| Compound | Symmetry | Case | Method | Remark | Smallest-magnitude principal value of the ⁴⁷Ti hyperfine tensor [MHz] | Principal value of A(⁴⁷Ti) with the second-largest magnitude [MHz] | Principal titanium-47 hyperfine parameter of greatest magnitude [MHz] | Core-polarization contribution to the ⁴⁷Ti isotropic hyperfine coupling [MHz] |
|---|---|---|---|---|---|---|---|---|
| rutile TiO2 | P42/mnm | Al on Ti's site next to interstitial H, charge -1, spin 1/2, about C1 symmetry, nucleus: Ti with 6 O at 1.87 to 2.05 Å, 2.89 Å from the atom with the most spin | hybrid DFT (HSE06) | hardly checked against measurements for such a metal; much of the isotropic part may be the PAW potential's error; the orbital term is left out, and may be large | -0.88 | 0.91 | 2.65 | 3.98 |